{"formula": "α-cristobalite SiO2(101) at a single-silanol coverage of 4.9 groups/nm²", "case": "etch step (*O)GeF3 + HCl(g) → *OH + GeClF3(g) (HCl breaking the last Ge-O back bond; once the site has reacted with 2 HF; Ge in place of the reacting Si atom; the site also has a dative bond to *OH), 1.63 nm² surface cell", "xc": "r2SCAN+rVV10", "length of the newly formed O–H bond in the product [Å]": 0.97}